First-principles data

compound & space group & method & remark & electron band mass [m_e] \\
\hline
Li2 Na1 Rb1 S2 & P4mm & HSE06 hybrid DFT & - & 0.36 \\
As1 Ca1 In1 O1 & P6$_{3}$mc & DFT (PBEsol) & - & 0.13 \\
Ag2SeI4 & I4/m & EV93 & - & 0.80 \\
Br1 I1 Mg4 N2 & R$\bar{3}$m & DFT-LDA & - & 0.16 \\
BeHg2Cd2S5 & Imm2 & r2SCAN meta-GGA & - & 0.14 \\
Sb2 Se3 Si2 Te3 & P1 & r2SCAN+D3(BJ) & - & 0.17 \\
Hg1 Mg1 O2 & R$\bar{3}$m & DFT (PBEsol) & doubtful & 0.42 \\
Ca1 F6 Ge1 & Fm$\bar{3}$m & r2SCAN meta-GGA & - & 0.69 \\
PbCdSe2 & R3m & vdW-DF2 & - & 0.20 \\
K1 Na1 Se1 & P4/nmm & r2SCAN meta-GGA & - & 0.27 \\
Ca2PtO4 & Pbam & r2SCAN meta-GGA & - & 1.02 \\
Ga5 In3 N8 & P3m1 & OFR2 & - & 0.07 \\